Calculated properties

According to DFT-r2SCAN, Pd substituting for Pt (Pd_Pt) in Ti2PtNiSi2 (space group Pmn2_1) (1/4 substitution) has an a-axis lattice constant of 3.713 angstrom, a lattice parameter b of 6.239 angstrom, a unit-cell parameter c of 7.198 angstrom, an average bond length at the dopant site (12 nearest neighbors) of 2.704 angstrom and a relative change in volume per atom of -0.076 %. At the DFT-PBE level, InCoO3 (space group P6_3/mmc) shows an a-axis lattice constant of 3.323 angstrom and a unit-cell parameter c of 11.97 angstrom. At the DFT-PBE level, N substituting for C (N_C) (3-fold site) in TaSiC2 (space group P6_3mc) (6.25% N substitution) shows an a-axis lattice constant of 3.206 angstrom, a unit-cell parameter c of 11.13 angstrom, an average bond length at the dopant site (3 nearest neighbors) of 1.934 angstrom and a relative change in volume per atom of -0.624 %. At the DFT-r2SCAN level, T2-MgAl2C2 (space group P-3m1) shows an a-axis lattice constant of 3.370 angstrom and a unit-cell parameter c of 5.773 angstrom. Experimentally, MgAl2C2 (P-3m1) has a = 3.368 Å.